Calculated properties

low quartz (SiO2), substitutional P on the Si site neighboring the Si vacancy, charge 0, spin 1/2, about C1 symmetry, nucleus: P with 4 O at 1.45 to 1.58 Å, part of the defect, 3.87 Å from the atom with the most spin; PBEsol on HSE06 geometries (remark: the isotropic part lacks core polarization; in a test radical the isotropic part was over 25% off the all-electron value); A_iso(³¹P) -0.21 MHz; ³¹P dipolar HFC A_dip (A∥ = A_iso + 2A_dip) 0.52 MHz
tricarbonyl(1,3-cyclohexadiene)ruthenium adsorbed on amorphous HfO2 with 6.7 OH per nm², molecularly adsorbed at 0.84 per nm²; r2SCAN+rVV10 (remark: one small patch, and a learned potential made the glass); energy cost of deforming the surface to its adsorbed geometry 0.03 eV; deformation energy of the adsorbate 0.03 eV; adsorbate-slab interaction energy, excluding deformation energies -1.11 eV; E_c^nl contribution to E_ads -0.71 eV
B2H6 adsorbed on bare AlN(10-10), coverage 1.08 per nm², intact; r2SCAN+rVV10 (remark: at best metastable, as a reacted form is lower in r2SCAN+rVV10); Bader charge on the adsorbate (net, positive for electron loss) -0.15 e; adsorbate-induced shift of the vacuum level -0.55 eV
yttrium-doped wurtzite Ga0.75Sc0.25N (12.5% of cation sites), cell and ions relaxed to zero stress, one Ga30Sc12Y6N48 SQS cell, single ferroelectric domain; r2SCAN+rVV10; e33^clamped-ion -0.81 C/m²; piezoelectric tensor component e33, internal-displacement contribution 3.04 C/m²; clamped-ion elastic stiffness C33 339 GPa